Computed values

According to RPBE, the boundary joining hcp Re and hcp Ru along their (0001) planes (from bottom to top, strain no more than 1%, close-packed rows aligned) (remark: the same calculation in r2SCAN missed its lab check; an idealized interface) has a work of adhesion (between the lower Re and the upper Ru) of 5.12 J/m².

At the GGA-PBEsol level, the bcc Mo(001) / Si-terminated fluorite CoSi2(001) junction (from bottom to top, interface supercell of 13:9 surface cells, strain no more than 0.4%, close-packed rows 34° off those of the crystal before) (remark: the same calculation in r2SCAN missed its lab check; an idealized interface) shows a work of adhesion (between the lower Mo and the upper CoSi2) of 4.64 J/m².

According to RPBE, the interface of fcc Cu and C11b WSi₂ with Cu(111) ∥ WSi₂(110) (ordered bottom → top, 3:1 lateral supercell, strained ≤1.9%, close-packed directions in parallel) (remark: the same calculation in r2SCAN missed its lab check; an idealized interface) has a work of adhesion (between the lower Cu and the upper WSi2) of 2.36 J/m².

At the RPBE+D4 level, Mo(110) under a methylated silica monolayer that faces it with 4 methyl groups per Si8O12 cell (a model of a low-k dielectric) (remark: not checked against measurements; an idealized interface; its dispersion energy is unsure) shows a work of adhesion of 0.22 J/m².

According to GGA-PBEsol, the fcc Ir(111)/bcc Ta(110)/fcc Ir(111) sandwich with 4 atomic layers of Ta (bottom layer first, near-coincidence cell with 6, 5 and 6 surface unit cells, strain no more than 0.9%, twist angles between neighbouring crystals' close-packed directions θ1 = 19°, θ2 = 19°, leads mutually twinned) (remark: the same calculation in r2SCAN missed its lab check; an idealized interface) has a work of adhesion (between the Ta and the upper Ir) of 5.79 J/m².

According to r²SCAN, the hcp Ru(0001) / R-3m CaSi2(11-20) junction (listed from the bottom up, matched at 32:3 surface cells, strained by up to 1.1%, each crystal's close-packed rows turned from the last one's by 16°) (remark: this method missed its lab check; an idealized interface; a lower structure may exist) has a work of adhesion (between the lower Ru and the upper CaSi2) of 3.07 J/m².

According to GGA-PBEsol, the fcc Rh(001) / 4 atomic planes of rock-salt TiN(001) / fcc Rh(001) junction (written from the bottom layer up, lattice-matched with 5:4:5 surface cells, strains up to 0.3%, close-packed rows misoriented by 27° at the lower interface and 27° at the upper) (remark: the same calculation in r2SCAN missed its lab check; an idealized interface) has a work of adhesion (between the TiN and the upper Rh) of 2.33 J/m².

At the r²SCAN level, the fcc Cu(111) / Ta-terminated CuAl2-type Ta2Si(110) junction (listed from the bottom up, matched at 4:1 surface cells, strained by up to 0.2%, each crystal's close-packed rows turned from the last one's by 29°) (remark: this method missed its lab check; an idealized interface; a lower structure may exist) shows a work of adhesion (between the lower Cu and the upper Ta2Si) of 2.75 J/m².

According to RPBE, the MnP-type NiSi(010) / 4 atomic planes of rock-salt TiN(001) / MnP-type NiSi(010) junction (written from the bottom layer up, lattice-matched with 5:16:5 surface cells, strains up to 3%, close-packed rows misoriented by 3° at the lower interface and 3° at the upper) (remark: the same calculation in r2SCAN missed its lab check; an idealized interface; a lower structure may exist) has a work of adhesion (between the lower NiSi and the TiN) of 0.75 J/m² and a work of adhesion (between the TiN and the upper NiSi) of 0.79 J/m².

At the GGA-PBEsol level, the fcc Cu(001) / Ru-terminated CsCl-type RuAl(001) junction (from bottom to top, interface supercell of 13:10 surface cells, strain no more than 1.7%, close-packed rows 15° off those of the crystal before) (remark: the same calculation in r2SCAN missed its lab check; an idealized interface; a layer is distorted or partly rebuilt; a lower structure may exist) shows a work of adhesion (between the lower Cu and the upper RuAl) of 3.66 J/m².

At the r²SCAN level, the bcc Mo(110) / 4 atomic planes of Mo2N (fcc metal with ordered N in half of its octahedral holes)(001) / bcc Mo(110) junction (written from the bottom layer up, lattice-matched with 8:3:8 surface cells, strains up to 3.2%, close-packed rows misoriented by 8° at the lower interface and 8° at the upper) (remark: this method missed its lab check; an idealized interface; a layer is distorted or partly rebuilt; a lower structure may exist) shows a work of adhesion (between the Mo2N and the upper Mo) of 4.19 J/m².

According to r²SCAN, the fcc Cu(111) / Ir2Si-terminated MnP-type IrSi(101) junction (from bottom to top, interface supercell of 10:2 surface cells, strain no more than 2.2%, close-packed rows 7° off those of the crystal before) (remark: this method missed its lab check; an idealized interface) has a work of adhesion (between the lower Cu and the upper IrSi) of 2.92 J/m².

According to GGA-PBEsol, the contact between the (111) face of face-centered cubic iridium and the (0001) face of VSi₂ in the C40 structure (ordered bottom → top, 3:1 lateral supercell, strained ≤2%, close-packed directions in parallel) (remark: the same calculation in r2SCAN missed its lab check; an idealized interface) has a work of adhesion (between the lower Ir and the upper VSi2) of 5.29 J/m².

According to GGA-PBEsol, the hcp-Re(0001)/bcc-W(110) interface (from bottom to top, interface supercell of 15:14 surface cells, strain no more than 0.7%, close-packed rows 11° off those of the crystal before) (remark: the same calculation in r2SCAN missed its lab check; an idealized interface) has a work of adhesion (between the lower Re and the upper W) of 5.41 J/m².

According to RPBE, the rock-salt TiN(001) / Al-terminated θ-CuAl2(110) junction (from bottom to top, interface supercell of 12:5 surface cells, strain no more than 2.2%, close-packed rows 16° off those of the crystal before) (remark: the same calculation in r2SCAN missed its lab check; an idealized interface; a lower structure may exist) has a work of adhesion (between the lower TiN and the upper CuAl2) of 0.69 J/m².

At the GGA-PBEsol level, the MnP-type NiSi(010) / 4 atomic planes of hcp Ti(0001) / bcc W(110) junction (written from the bottom layer up, lattice-matched with 3:12:13 surface cells, strains up to 2.9%, close-packed rows misoriented by 13° at the lower interface and 0° at the upper) (remark: the same calculation in r2SCAN missed its lab check; an idealized interface) shows a work of adhesion (between the lower NiSi and the Ti) of 4.34 J/m² and a work of adhesion (between the Ti and the upper W) of 5.30 J/m².